First-principles data

Q: What does PBEsol ΔSCF on r²SCAN+rVV10 geometries give for a surface Cu atom (bonded to H and 9 Cu; level with the adsorbate-free surface's top heavy atom; one of 2 alike) beside the adsorbed product of the step AlHMe2 → AlMe2* + H* on adsorbate-free Cu (111) facet (coverage 1.14 per nm²) (remark: its lab check passed, but had no case like this; the product may have lower forms)?
A: The Cu 2p3/2 binding energy (referenced to the Fermi level, calibrated to one measured line) is 932.70 eV and the Cu 2p3/2 CLS relative to the substrate component is -0.11 eV.